The band of the bend of GeH bonded to three Ge (2 modes per cell) at the reacting site before the step AsH3(g) + H* → AsH2* + H2(g) (at a surface Ge atom) on H-covered Ge(111) (1.2 nm² cell) was studied in DFT (PBEsol), where its harmonic freq. (intensity-weighted avg.) equals 538 cm-1.
Within r²SCAN+rVV10, pentakis(dimethylamido)tantalum adsorbed on bare Co(0001) (0.84 nm² cell) (remark: crowded by its periodic images) is found to have an adsorption energy of the intact molecule, negative when bound of -1.41 eV.
One Xe atom in borophosphosilicate glass (Si₂₈B₆P₄O₇₅, B:P:Si = 3:2:14) (at one cell's lowest site, centred 2.95 Å from the nearest atom of the undisturbed glass, closest contact Xe to O 3.18 Å, at rest) was studied in r²SCAN+rVV10 (remark: the glass is a bond-switching model), where its harmonic vibrational frequency of the guest's highest mode with the glass atoms frozen equals 80 cm-1, its 2nd highest guest harmonic frequency in the frozen-host approximation equals 50 cm-1 and its 3rd highest harmonic frequency of the guest (host atoms fixed) equals 30 cm-1.
Within r²SCAN-D4//ωB97X-D3(BJ), the gas-phase dissociation SnMe(NMe2)2 → Sn(NMe2)2 + CH3 (remark: not checked against measurements) is found to have a bond dissociation energy at 0 K of 0.92 eV.
Tricarbonyl(trimethylenemethane)ruthenium adsorbed on a full inhibitor layer of trimethoxy(propyl)silane (bound by Si(nPr)(OMe)3 → SiC5H13O2* + CH3O*; 1.7 per nm²) on clean TiN(100) surface (1.78 nm² cell) was studied in transition-state theory on optB88-vdW//r²SCAN+rVV10 (remark: not checked against measurements; its electronic state is in doubt; with estimated vibrations), where its log10 of the first-order rate constant for molecular desorption in s⁻¹ at 150 °C equals 11.3 and its log10 of the first-order rate constant for molecular desorption in s⁻¹ at 250 °C equals 12.5.
A Zn atom (bonded to 4 O at 1.88 to 2.17 Å) in amorphous In-Ga-Zn oxide (In:Ga:Zn = 2:1:3) (defect-free, quenched sample 2) was studied in r²SCAN with semicore states (remark: such values missed their lab check; a learned potential made the glass), where its ⁶⁷Zn quadrupolar coupling constant C_Q equals -33.5 MHz.
A surface In atom (bonded to 4 O, and to 2 F of the adsorbate; 1.3 Å below the adsorbate-free surface's top heavy atom) beside intact adsorbed WF6 on amorphous InGaZnO4 with 6.9 OH per nm² (coverage 0.86 per nm²) was studied in HSE06 ΔSCF on r²SCAN+rVV10 geometries (remark: its lab check passed, but had no case like this; one small patch, and a learned potential made the glass; the surface is metastable, as it has a lower form; a bond of the surface opens), where its In 3d5/2 BE shift from the substrate signal equals 0.85 eV.
initially adsorbate-free monoclinic HfO₂(001) (restructured, HF uptake of 0.9 molecules nm⁻²) (1.05 nm² cell) was studied in RPBE//r²SCAN+rVV10, where its ΔE_vac vs. the unmodified surface (referenced to the potential deep in the slab) equals 0.03 eV.